SnS-type SiSe monolayer, second-lowest form kept from a search in a 2×2 cell, on the polar form's lattice, space group P21/m by r²SCAN+rVV10 (remark: not checked against measurements; only roughly relaxed, and may have returned to the polar or another known form) => magnitude of the dipole potential step across it 0.00 V, thickness t between the top and bottom planes of atoms 2.98 angstrom